Calculated properties

Within DD-PBE0 on HSE06 geometries, the arsenic-platinum pair (As$_{\mathrm{Si}}$–Pt$_{\mathrm{Si}}$) in c-silicon (charge 0, spin 1/2, about Cs symmetry, nucleus: Si with 4 Si at 2.35 to 2.36 Å, 3.85 Å from the atom with the most spin, mean of 2 alike) (remark: the isotropic part lacks core polarization) is found to have a ²⁹Si Fermi contact term of -28.6 MHz and an A$_{dip}$(²⁹Si) (A∥ = A$_{iso}$ + 2A_dip) of -3.63 MHz.
A vacancy of Si next to interstitial O in 4H-SiC in P63mc (4H polytype, charge +1, spin 1/2, on the hexagonal site of Si, about Cs symmetry, nucleus: Si with 4 C at 1.87 to 1.98 Å, 3.15 Å from the atom with the most spin) was studied in r2SCAN on HSE06 geometries (remark: a lower, rearranged state exists; the isotropic part lacks core polarization), where its ²⁹Si Fermi contact term equals 2.88 MHz and its A$_{dip}$(²⁹Si) (A∥ = A$_{iso}$ + 2A_dip) equals -0.44 MHz.